First-principles data

DFT-LDA gives monoclinic VHfTe4 (P2/m) a net moment of 0.2 μB per atom.
DFT-LDA predicts that the (100) perovskite calcium manganate surface (Pnma) (film thickness 10.7 Å) (remark: not the ground state) has a net moment of 0.6 μB per atom.